First-principles data

Q: What does PET-MAD-S 1.6 (machine-learned potential) give for Mg3Hg2Te5 (space group I-4m2)?
A: The G_VRH is 11.32 GPa, the Young's modulus E in the Hill approximation is 30.78 GPa, the elastic stiffness constant C11 is 55.20 GPa, the elastic stiffness constant C12 is 21.05 GPa, the elastic stiffness constant C13 is 32.56 GPa and the elastic stiffness constant C33 is 45.68 GPa.

Task: estimate the DFT-PBEsol result for InB6As7 (space group R3).
Answer: aggregate shear-wave velocity VS 4.173 km s⁻¹ and Debye temperature derived from elastic moduli 552.5 K

Q: What does DFT (r2SCAN) give for Sr2LiAuIn4 (space group Amm2)?
A: The mass density is 6.702 g cm⁻³, the avg. NN distance rNN is 2.977 Å, the lattice parameter a is 7.711 Å, the lattice constant b is 4.791 Å, the c is 11.25 Å and the average Li-site bond length (9 nearest neighbors) is 3.059 Å.

Q: What does SevenNet-l3i5 (machine-learned potential) give for RuGe3O8 (space group Immm)?
A: The K0 is 212 GPa.

Task: estimate the HSE06+D3(BJ) result for Mo2Re2S5TeSe2 (space group Pm) (ε = +1.5% along [100], all other strain components zero).
Answer: calculated band gap 0.0 eV

Task: estimate the DFT (r2SCAN) result for AlTi4W5 (space group P4/mmm).
Answer: cell volume per atom 16 Å³ per atom

Task: estimate the DFT (r2SCAN) result for Ba3Bi2O7 (space group I4/mmm) (+1% (001) biaxial strain).
Answer: cell volume per atom 18 Å³ per atom

Q: What does DFT (r2SCAN) give for Ag2TlSe2 (space group I4/mmm)?
A: The electronic DOS in a window of about ±0.2 eV centered on the Fermi energy is 0.700 states/eV per atom.